Crystal	Symmetry	Method	Remark	Formation energy from the elements [eV per atom]
Hf2SnS3Se3	P3m1, no. 156	r2SCAN meta-GGA	doubtful: it includes the strain energy of another functional's geometry	-1.25
BaPb3O4	I4mm, no. 107	HSE06 hybrid DFT	-	-1.41
BiAlF6	R-3, no. 148	GAM	doubtful: it includes the strain energy of another functional's geometry	-2.98
NbVMo2	Fm-3m, no. 225	HSE06 hybrid DFT	-	-0.10
LaNi2Si	R-3m, no. 166	rVV10	-	-0.62
Ba2Mg2Al5Ga	C222, no. 21	r2SCAN meta-GGA	-	-0.25
Ga4SnAs2Se	I-42m, no. 121	GGA-PBEsol	-	-0.24
CsRbLi2Br4	Amm2, no. 38	WC	doubtful: it includes the strain energy of another functional's geometry	-1.77
AlAgCu2	P4mm, no. 99	vdW-DF2	-	-0.05
In2Ga5As6Sb	R3m, no. 160	GGA-PBEsol	-	-0.23
Al5As4Sb	I-4, no. 82	PET-MAD-S 1.6 (machine-learned potential)	-	-0.53
La6Al2O	Fm-3m, no. 225	SevenNet-0 (machine-learned potential)	-	-0.78